We ran r2SCAN+rVV10 with PBEsol's Born charges and ε∞ on Zr-site co-substituted SrZrO3 perovskite (1 Ga + 1 Ta, 8-f.u. cell) (lowest-energy ordering found, zero-stress cell, space group P-1, pseudocubic lattice parameters a ≤ b ≤ c, single domain at 0 K under fixed strain) (remark: this method missed its lab check) and found that its mean static permittivity is 39.2, its static permittivity along a is 37.1, its static permittivity along b is 34.7 and its static permittivity along c is 45.9.
We ran LDA on monoclinic (P21/c) Hf0.75Zr0.25O2 with Ba on 6.25% of the cation sites and compensating vacancies on 3.12% of the O sites (stress-free, one quasi-random Hf23Zr7Ba2O62 cell) and found that its mean static permittivity (at fixed strain) is 18.3, its lowest principal static permittivity (at fixed strain) is 15.2, its middle principal static permittivity (at fixed strain) is 19.7 and its highest principal static permittivity (at fixed strain) is 20.1.
When monoclinic (P21/c) HfO2 with Ca on 3.12% of the cation sites and Ta on 6.25% of the cation sites (stress-free, one quasi-random Hf29Ta2CaO64 cell) is calculated with r²SCAN, the mean static permittivity (at fixed strain) is 18.2, the lowest principal static permittivity (at fixed strain) is 14.8, the middle principal static permittivity (at fixed strain) is 19.0 and the highest principal static permittivity (at fixed strain) is 20.8.
When Zr-site co-substituted BaZrO3 perovskite (1 In + 1 Nb, 8-f.u. cell) (lowest-energy ordering found, zero-stress cell, space group P-1, pseudocubic lattice parameters a ≤ b ≤ c, single domain at 0 K under fixed strain) is calculated with r2SCAN+rVV10 with PBEsol's Born charges and ε∞ (remark: this method missed its lab check; its symmetry isn't settled), the mean static permittivity is 62.0, the static permittivity along a is 71.1, the static permittivity along b is 70.3 and the static permittivity along c is 44.5.
We ran PBEsol on monoclinic HfO2 (P21/c) alloyed with Sr and Ta at 6.25% and 12.5% of the metal sites, respectively (zero external stress, random alloy modelled by one Hf26Ta4Sr2O64 SQS) and found that its mean static permittivity (at fixed strain) is 19.6, its lowest principal static permittivity (at fixed strain) is 15.7, its middle principal static permittivity (at fixed strain) is 20.7 and its highest principal static permittivity (at fixed strain) is 22.5.
When Ba-doped rock-salt SrO (4 Ba replacing Sr in 16 formula units) (constant-strain, single-domain values at 0 K for one stress-free quasirandom P1 structure, pseudocubic axes ordered a ≤ b ≤ c) is calculated with LDA (remark: the same calculation in r2SCAN+rVV10 missed its lab check), the mean static permittivity is 29.7, the static permittivity along a is 32.3, the static permittivity along b is 28.8 and the static permittivity along c is 28.1.
When a (111) superlattice of perovskite SrTiO3 and BaZrO3 (1 and 1 cation planes in turn, stress-free, space group P1, pseudocubic axes a ≤ b ≤ c, single domain at 0 K and fixed strain) is calculated with LDA (remark: the same calculation in r2SCAN+rVV10 missed its lab check; a very soft mode makes the permittivity uncertain normal to the layers; its symmetry isn't settled; omits the quantum motion that keeps real SrTiO3 non-polar), the mean static permittivity is 127, the static permittivity normal to the layers is 123, the static permittivity along a is 145, the static permittivity along b is 173 and the static permittivity along c is 63.0.
We ran PBEsol on perovskite-phase SrHfO3 with 2 gadolinium substituted for strontium and 1 strontium vacancy for every 8 formula units (lowest-energy configuration found, zero stress, space group Pm, pseudocubic axes a ≤ b ≤ c, single-domain response at 0 K and constant strain) (remark: the same calculation in r2SCAN+rVV10 missed its lab check) and found that its mean static permittivity is 25.0, its static permittivity along a is 27.6, its static permittivity along b is 24.3 and its static permittivity along c is 23.1.